r²SCAN with semicore states run on amorphous InGaZnO_x (In/Ga/Zn molar ratio 3/1/2), Zn atom (bonded to 4 O at 1.95 to 2.01 Å), quenched structure 5, no defects (remark: such values missed their lab check; a learned potential made the glass; the sign means little, as η is near 1) finished: quadrupole coupling C_Q of ⁶⁷Zn = -12.9 MHz
HSE06 on r²SCAN geometries run on amorphous InGaZnO4 of low density (5.53 g/cm³), Zn atom (bonded to 6 O; to 4 O without the defect; 3.44 Å from the defect) at an O vacancy (charge +2; the missing O was bonded to 1 In and 3 Zn; nearest metals Zn at 2.1 Å, In at 2.2 Å, Zn at 2.7 Å, Zn at 2.8 Å and Ga at 3.3 Å) (remark: such values missed their lab check; a learned potential made the glass) finished: quadrupole coupling C_Q of ⁶⁷Zn = 20.0 MHz
LAK on r²SCAN geometries run on indium zinc oxide (amorphous, 1 In per 1 Zn), Zn atom (bonded to 4 O at 1.92 to 2.12 Å), quenched structure 4, no defects (remark: such values missed their lab check; a learned potential made the glass) finished: quadrupole coupling C_Q of ⁶⁷Zn = 23.6 MHz
LAK on r²SCAN geometries run on amorphous InGaZnO_x (In/Ga/Zn molar ratio 1/1/4), Zn atom (neighbours O at 1.97, 2.01 and 2.02 Å; H at 1.62 Å; nearest metal Zn at 2.82 Å; 1.62 Å from the defect) at an O vacancy holding two H (charge 0; as two H on metals; the missing O was bonded to 1 In and 3 Zn; nearest metals Zn at 1.9 Å, Zn at 2.1 Å, Zn at 2.3 Å, In at 2.6 Å and Zn at 3.1 Å) (remark: such values missed their lab check; a learned potential made the glass; the sign means little, as η is near 1) finished: quadrupole coupling C_Q of ⁶⁷Zn = 10.4 MHz, field-gradient asymmetry η = 0.95
HSE06 on r²SCAN geometries run on amorphous InGaZnO_x (In/Ga/Zn molar ratio 1/1/2), Zn atom (bonded to 4 O; to 5 O without the defect; 2.58 Å from the defect) at an O vacancy holding two H (charge +2; as one H on metal and a hydroxyl; the missing O was bonded to 1 In and 3 Zn; nearest metals Zn at 2.0 Å, Zn at 2.0 Å, In at 2.1 Å, Zn at 2.4 Å and Zn at 3.6 Å) (remark: such values missed their lab check; a learned potential made the glass) finished: quadrupole coupling C_Q of ⁶⁷Zn = -27.1 MHz
r2SCAN run on amorphous InGaZnO_x (In/Ga/Zn molar ratio 1/3/2), Zn atom (bonded to 5 O; 3.53 Å from the defect) at an O vacancy (charge 0; the missing O was bonded to 2 Ga and 1 Zn; nearest metals Ga at 1.5 Å, Ga at 1.8 Å, Zn at 2.7 Å, Ga at 3.4 Å and Zn at 3.5 Å) (remark: such values missed their lab check; a learned potential made the glass) finished: quadrupole coupling C_Q of ⁶⁷Zn = -8.9 MHz, field-gradient asymmetry η = 0.15
r2SCAN run on amorphous In-Zn oxide (In:Zn = 1:2), Zn atom (bonded to 4 O; 3.73 Å from the defect) at an O vacancy (charge 0; the missing O was bonded to 2 In and 2 Zn; nearest metals In at 1.5 Å, Zn at 1.9 Å, In at 2.6 Å, Zn at 3.0 Å and Zn at 3.0 Å) (remark: such values missed their lab check; a learned potential made the glass) finished: quadrupole coupling C_Q of ⁶⁷Zn = 17.6 MHz, field-gradient asymmetry η = 0.28
r²SCAN with semicore states run on amorphous InGaZnO_x (In/Ga/Zn molar ratio 1/3/6), Zn atom (bonded to 4 O at 1.88 to 2.03 Å), quenched structure 3, no defects (remark: such values missed their lab check; a learned potential made the glass) finished: quadrupole coupling C_Q of ⁶⁷Zn = 24.9 MHz
r2SCAN run on indium zinc oxide (amorphous, 1 In per 5 Zn), Zn atom (bonded to 4 O at 1.94 to 2.12 Å), quenched structure 1, no defects (remark: such values missed their lab check; a learned potential made the glass) finished: quadrupole coupling C_Q of ⁶⁷Zn = 37.8 MHz, field-gradient asymmetry η = 0.47
r²SCAN with semicore states run on amorphous InGaZnO_x (In/Ga/Zn molar ratio 5/1/3), Zn atom (bonded to 4 O at 1.98 to 2.04 Å), quenched structure 3, no defects (remark: such values missed their lab check; a learned potential made the glass) finished: quadrupole coupling C_Q of ⁶⁷Zn = 26.2 MHz
HSE06 on r²SCAN geometries run on amorphous Ga-Zn oxide (Ga:Zn = 1:5), Zn atom (bonded to 3 O and 1 H; to 3 O without the defect; 1.73 Å from the defect) at interstitial H (charge -1; as H on metal; nearest metals Zn at 1.6 Å, Zn at 1.7 Å, Zn at 3.2 Å, Zn at 3.2 Å and Zn at 3.2 Å) (remark: such values missed their lab check; a learned potential made the glass; usually not the lowest form at this charge) finished: quadrupole coupling C_Q of ⁶⁷Zn = -20.8 MHz
HSE06 on r²SCAN geometries run on indium zinc oxide (amorphous, 1 In per 3 Zn), Zn atom (neighbours O at 1.97, 1.99, 2.00 and 2.05 Å; nearest metal Zn at 2.96 Å; 3.71 Å from the defect) at an O vacancy (charge +2; the missing O was bonded to 3 In and 1 Zn; nearest metals Zn at 1.7 Å, In at 2.6 Å, In at 2.7 Å, In at 2.8 Å and Zn at 3.2 Å) (remark: such values missed their lab check; a learned potential made the glass; includes a lasting rearrangement of the glass) finished: quadrupole coupling C_Q of ⁶⁷Zn = -18.9 MHz, field-gradient asymmetry η = 0.72